Computed values

GGA-PBEsol predicts that a lithium dopant on a silver site (Li_Ag) (13-fold site) in BaMg2Ag4Zn (space group #166) (1 in 16) has a D(E) averaged from about 0.4 eV below to about 0.4 eV above EF of 0.440 states/eV per atom.
rev-vdW-DF2 predicts that a zinc dopant on a molybdenum site (Zn_Mo) in A15 Mo3Pt (space group #223) (1 in 24) has a D(E) averaged from about 0.4 eV below to about 0.4 eV above EF of 0.959 states/eV per atom.
GGA-PBEsol predicts that Ca10PbSb5 (space group #12) (close pair) (remark: doubtful: the average over energy may be far from the value at the Fermi level itself, and can even change the other way) has a D(E) averaged from about 0.4 eV below to about 0.4 eV above EF of 0.325 states/eV per atom.
optB86b-vdW predicts that Sc2C (space group P-3m1) has a D(E) averaged from about 0.4 eV below to about 0.4 eV above EF of 0.846 states/eV per atom.
HISS predicts that Mg4Rh3Ni (space group #166) has a D(E) averaged from about 0.4 eV below to about 0.4 eV above EF of 0.340 states/eV per atom.
HSE predicts that La2ScPt4Al3 (space group #21) has a D(E) averaged from about 0.4 eV below to about 0.4 eV above EF of 0.558 states/eV per atom.
r²SCAN predicts that TiP4 (space group #65) has a D(E) averaged from about 0.4 eV below to about 0.4 eV above EF of 0.423 states/eV per atom, a Voigt–Reuss–Hill shear modulus of 67.72 GPa, an E_Hill of 167.2 GPa, a polycrystalline Poisson's ratio ν (Hill average) of 0.234, a polycrystalline longitudinal sound velocity of 7.460 km s⁻¹ and an aggregate shear-wave velocity VS of 4.394 km s⁻¹.
HSE gives a molybdenum dopant on a titanium site (Mo_Ti) in L21 TiPd2Al (1 in 8) a D(E) averaged from about 0.4 eV below to about 0.4 eV above EF of 0.543 states/eV per atom.
r2SCAN+SOC predicts that Sn substituting for Ta (site 2 of 2) in Ta3Ti2VC6 (space group P-1) (1 in 6) has a D(E) averaged from about 0.4 eV below to about 0.4 eV above EF of 0.381 states/eV per atom.
HSE gives the neutral titanium vacancy (V_Ti) (15-fold site) in Ti3Ni2Si3 (space group #63) (48-atom cell) a D(E) averaged from about 0.4 eV below to about 0.4 eV above EF of 0.424 states/eV per atom.
vdW-DF-cx gives a neutral nickel-on-zinc antisite (Ni_Zn) (site 3 of 3) in Ni4AuZn3 (space group #51) (32-atom cell) a D(E) averaged from about 0.4 eV below to about 0.4 eV above EF of 0.797 states/eV per atom.
MS-PBEl predicts that Pd4Cd2Ag3 (space group #71) has a D(E) averaged from about 0.4 eV below to about 0.4 eV above EF of 0.412 states/eV per atom.